{"compound": "LiAgOsBr6", "space_group": "P-31c", "method": "r2SCAN+rVV10", "volume [Å³/atom]": 25}
{"compound": "BaMo₂O₁₁Se₂", "space_group": "Cmc2₁, No. 36", "method": "r2SCAN meta-GGA", "elastic constant (C44) [GPa]": 24.5, "elastic constant (C55) [GPa]": 39.7, "elastic constant (C66) [GPa]": 31.1}